Calculations on the reaction O-H* + FeCp2 → O-Fe(C5H5)* + CpH (first ligand exchange) on α-cristobalite SiO<sub>2</sub>(101) terminated by 4.9 non-geminal single silanol groups per nm² (lateral cell area of 1.63 nm²) with rev-vdW-DF2//r2SCAN+rVV10 (remark: not checked against measurements) yield an adsorption energy before reaction (negative if bound) of -0.62 eV, a reaction energy (from the separated reactants to the separated products) of 2.05 eV and a reaction energy (from the separated reactants to the separated products, at the best site found) of 1.98 eV. Calculations on the etch step Br2(g) → Br (on a further Ge and a further Ge) + Br (on a further H), with the surface's Ge-Ge and Ge-H parted, which frees HBr (the first reaction of Br2 near the Ge-Ge back bond of (*Ge)(*GeH)2GeH) on Ge(110), with one H on each top Ge atom (1.36 nm² cell) with HSE06-D3(BJ)//r2SCAN+rVV10 with a ωB97M-V cluster correction (remark: not checked against measurements) yield an adsorption energy before reaction (negative if bound) of -0.13 eV and a reaction energy (from the separated reactants to the product) of -0.43 eV. Calculations on the etch step CH3F(g) → CH3 (on 1 Si) + F (on 1 Si) (CH3F breaking its C-F bond) on clean Si(111) (2×2) surface with adatoms and rest atoms (A = 1.54 nm² per surface cell) with r2SCAN+rVV10 (remark: not checked against measurements) yield an adsorption energy before reaction (negative if bound) of -0.28 eV and a reaction energy (from the separated reactants to the product) of -3.93 eV.